Simulation summary

Q: What does HSE06-D3//r2SCAN+rVV10 give for atomic N adsorbed on NH2-terminated α-cristobalite SiO2(101) at 4.9 NH2 per nm² (coverage 0.61 per nm², reacted: N2H2 (with NH2 from the surface, on Si)) (remark: not checked against measurements; the surface is metastable, as it has a lower form; other products may be lower)?
A: The energy of reactive adsorption from the gas phase, negative for exothermic adsorption is -2.55 eV.

Task: estimate the rev-vdW-DF2 result for an ordered monolayer of the alkyne C12H5F17 (R-C≡CH → RCC* + ½ H2, R = 1H,1H,2H,2H-perfluorodecyl) on bare Co(0001) (3.17 molecules per nm², 1 per cell) (remark: not checked against measurements; uncertain by about 0.2 μB).
Answer: adsorption-induced change in the spin magnetic moment of the ferromagnetic slab -1.5 μB per molecule